Calculated properties

crystal; system; theory; remark; result
monoclinic gallium oxide; nearest-neighbor F_O–N_O pair, in its lowest form at each charge; HSE; "the pair may not be bound; not checked against measurements"; "lowest principal value of the elastic dipole (positive if it expands the crystal) (charge +2, Fermi level at the valence band top) -4.5 eV; middle principal value of the elastic dipole (positive if it expands the crystal) (charge +2, Fermi level at the valence band top) 9.0 eV; highest principal value of the elastic dipole (positive if it expands the crystal) (charge +2, Fermi level at the valence band top) 10.9 eV"
a-InGaZnO₄ at a low density of 5.53 g/cm³; Ga atom (bonded to 4 O at 1.81 to 1.93 Å), defect-free, quenched sample 3; r²SCAN; "such values missed their lab check; a learned potential made the glass"; "quadrupole coupling C_Q of ⁷¹Ga -24.1 MHz; field-gradient asymmetry η 0.47"
Cu_5 cluster on OH/H-terminated Si(100)-(2×1) (one OH and one H per dimer, all OH on the same side of the dimer row); -; r2SCAN+rVV10; "this method missed its lab check; reactions weren't searched for, so a lower one may exist"; energy of a form that breaks surface bonds, relative to the lowest intact form -0.79 eV
an N vacancy near the interface of SiO2 on Si3N4; 2.4 Å into the amorphous Si3N4 from interface 2, at a site bonded to 3 Si; HSE; "one site in one model; this method missed its lab check"; effective correlation energy U (charge 0) 0.40 eV